1. GaScMg (space group P31m), neutral vacancy on the Ga sublattice (next to 6 Mg and 3 Sc), calculated in a cell of 27 atoms: MGGAC density of states within about 0.4 eV of the Fermi energy 0.363 states/eV per atom
2. Mo2TiWSe7S (space group P1), short dopant–dopant distance: HSE06+D3(BJ) density of states within about 0.4 eV of the Fermi energy 0.201 states/eV per atom
3. InZr7 (space group Fm-3m), neutral vacancy on the In sublattice, calculated in a cell of 32 atoms: DFT (PBEsol) density of states within about 0.4 eV of the Fermi energy 1.406 states/eV per atom
4. NbHf4C5 (space group I4/m), W substituting for Nb, 1 of 4 replaced: DFT (PBEsol) density of states within about 0.4 eV of the Fermi energy 0.236 states/eV per atom
5. BaIrRhO6 (space group P312): LAK density of states within about 0.4 eV of the Fermi energy 0.501 states/eV per atom
6. Cu4ScLa (space group P6/mmm), neutral Sc-on-La antisite, calculated in a cell of 24 atoms: r2SCAN+SOC density of states within about 0.4 eV of the Fermi energy 0.688 states/eV per atom
7. TiNb2Ru4Al (space group R-3m), neutral Ru-on-Al antisite, 32-atom cell: optB88-vdW density of states within about 0.4 eV of the Fermi energy 0.540 states/eV per atom
8. In3Ca9N2 (space group P-3m1), neutral vacancy on the In sublattice (site 2 of 2), calculated in a cell of 28 atoms: DFT (PBEsol) (remark: doubtful: the average over energy may be far from the value at the Fermi level itself, and can even change the other way) density of states within about 0.4 eV of the Fermi energy 0.682 states/eV per atom